r²SCAN+rVV10 run on a CuInP2S6-type monolayer of CuYP2Se6, lowest form kept from a search in a 1×2 cell, on the polar form's lattice, space group P21 (remark: not checked against measurements; only roughly relaxed, and may have returned to the polar or another known form) finished: total-energy difference E_tot − E_tot(polar) = -50 meV per 10-atom cell, magnitude of ΔV across it = 0.00 V, height difference h between the uppermost and lowermost atomic planes = 4.32 Å
DFT-LDA run on a CuInP2S6-type monolayer of CuBiP2Se6, in a form with no polar shift, on the polar form's lattice (remark: not checked against measurements) finished: total-energy difference E_tot − E_tot(polar) = 48.41 meV per 10-atom cell